Simulation summary

At the r2SCAN+rVV10 level, a surface Hf atom (bonded to 6 O, and to Cl of the adsorbate; 3.1 Å below the adsorbate-free surface's top heavy atom) beside the adsorbed product of the step O-H* + O-HfCl3* → (O)2HfCl2* + HCl (earlier: HfCl4 binds at O-H and loses Cl as HCl) on amorphous HfO2 with 6.7 OH per nm² (coverage 0.84 per nm²) (remark: one small patch, and a learned potential made the glass; the product may have lower forms) shows a minimum bond distance r_min(Hf–O) of 2.02 Å, a maximum bond distance r_max(Hf–O) of 2.29 Å and a d(Hf–Cl_ads) of 2.71 Å.